Simulation summary

* CdSnGeO2Br2 [Cm]: r2SCAN (remark: doubtful: it includes the strain energy of another functional's geometry) energy of mixing from CdSn2O2Br2 and CdGe2O2Br2 in the C2/m structure 1.788 meV/atom